Simulation summary

crystal, method, electron barrier from the first layer into the second [eV], hole barrier from the first layer into the second [eV], calculated first layer's gap [eV], calculated second layer's gap [eV]
In0.25Al0.625Ga0.125Sb/In0.875Al0.125As0.5625Sb0.4375 on InAs0.5625Sb0.4375(110), HSE06 + SOC, -1.08, 0.0492, 1.18, 0.147
Al0.75Ga0.25As/AlAs on GaAs(001), HSE06 + SOC, -0.142, 0.153, 1.96, 1.97